We ran GAM on a substitutional tin impurity at the antimony site (site 5 of 5) in Ga7As2Sb5 (space group Cm) (substituted fraction x = 1/15) (remark: doubtful: it includes the strain energy of another functional's geometry) and found that its energy of substitution is 0.90 eV.
We ran GGA-PBEsol on Ti8PbSi3N4 (space group R-3m) and found that its atomic volume is 12.9 Å³ per atom.
When a neutral tin-on-zirconium antisite defect (14-fold site) in Zr5Al2Sn (space group Fmmm) (32-atom host supercell, chemical potentials taken from the elemental phases) is calculated with HSE (remark: doubtful: it includes the strain energy of another functional's geometry), the E_form is -0.06 eV.
When La2Os4GaCu3C2 (space group I4mm) is calculated with r²SCAN, the formation energy from the elements is -0.14 eV atom⁻¹.
We ran r2SCAN+rVV10 on a neutral cobalt-on-copper antisite defect (next to 3 Al, 2 Co, 2 Cu and 2 Ti) in Ti2CoCu3Al2 (space group Pm) (32-atom host supercell, chemical potentials taken from the elemental phases) and found that its E_form is 0.17 eV.
When S substituting for O (site 4 of 4) in Ti3VO8 (space group P2/m) (1 in 32) is calculated with HSE, the lattice parameter along the a axis is 4.630 Å, the b-axis lattice constant is 2.953 Å, the c lattice constant is 9.267 Å, the average distance from the impurity site to the 3 nearest atoms is 2.294 Å and the relative change in volume per atom is 4.067 %.
When Nb2CP (space group P63/mmc) is calculated with rev-vdW-DF2, the DOS within ~0.4 eV of EF is 0.342 states/eV per atom.
We ran HSE on NaInSi2O6 clinopyroxene and found that its computed largest energy gap near the Fermi level is 5.584 eV and its computed HOMO-LUMO energy gap ΔEHL is 5.584 eV.
We ran r²SCAN on a substitutional mercury impurity at the indium site in Ti3Ir4In (space group P4/mmm) (substituted fraction x = 1/4) and found that its energy of substitution is 1.06 eV.
We ran HSE on a neutral tantalum vacancy in Ta2W2MoRu5 (space group P2/m) (30-atom host supercell, chemical potentials taken from the elemental phases) (remark: doubtful: it includes the strain energy of another functional's geometry) and found that its E_form is 2.36 eV.
When a substitutional bismuth impurity at the tellurium site (site 5 of 6) in Cd3Zn5Te8 (space group Pmm2) (substituted fraction x = 1/16) is calculated with TM (remark: doubtful: it includes the strain energy of another functional's geometry), the energy of substitution is 1.81 eV.
When the (010) facet of K2PbSeTe (space group P21/m) (13.5 Å thin film) is calculated with PET-MAD-S 1.6 (machine-learned potential), the E_surf is 0.26 J/m^2.
When a neutral silver-on-aluminum antisite defect (site 4 of 4) in Ag5CuAl4 (space group Pm) (40-atom host supercell, chemical potentials taken from the elemental phases) is calculated with GGA-PBEsol, the E_form is 0.28 eV.
We ran r²SCAN on the (11-20) surface of Pt2NiGe4 (space group R-3m) (5.9 Å film) and found that its mean nearest-neighbour distance is 2.407 Å, its vertical distance between the film's topmost and bottommost nuclei is 4.383 Å and its minimum distance between any two atoms is 2.325 Å.
When a substitutional bismuth impurity at the tin site in NbMoSn4 (space group I4/mcm) (substituted fraction x = 1/16) is calculated with SG4 (remark: doubtful: it includes the strain energy of another functional's geometry), the energy of substitution is 0.45 eV.
We ran MACE-MPA-0 (machine-learned potential) on a substitutional cobalt impurity at the iridium site (4-fold site) in Hf3Ir5B2 (space group P4/mbm) (substituted fraction x = 1/20) and found that its energy of substitution is -0.10 eV.